Calculated properties

[r²SCAN+rVV10] Re-doped 2H-MoSe2 monolayer (free-standing) with Re replacing Mo and a neighbouring adsorbed H atom (remark: the carrier is lower when delocalised; the same atoms are lower as another defect; such values missed their lab check): (-/0) CTL above the VBM = 2.05 eV, (-/0) CTL below the CBM = -0.48 eV, CTL (0/-1) w.r.t. vacuum = -3.53 eV
[hybrid DFT (HSE06)] beta-trisilicon tetranitride [P6_3/m], Si self-interstitial (Si_i), spin-polarized, total moment 1 μB at charge state +3 and 0 μB at charge state +2, not the lowest-energy structure but a metastable one at charge state +2: (2+/3+) CTL above the VBM = 0.28 eV, (2+/3+) CTL below the CBM = 5.48 eV
[r²SCAN with HSE06 band edges] Cu2O [Pn-3m], Cr on Cu's site (remark: spin-orbit coupling matters here, and is left out; less sure for a partly filled d or f shell; this method missed its lab check): (0/+) CTL above the VBM = 1.01 eV, (0/+) CTL below the CBM = 1.02 eV
[hybrid DFT (HSE06)] B-tantalum(V) oxide, Li at the Ta position (LiTa) (remark: the host's gap is unsure): (+/2+) CTL above the VBM = 0.76 eV, (+/2+) CTL below the CBM = 4.00 eV, (0/+) CTL above the VBM = 1.49 eV, (0/+) CTL below the CBM = 3.27 eV, (-/0) CTL above the VBM = 1.81 eV, (-/0) CTL below the CBM = 2.95 eV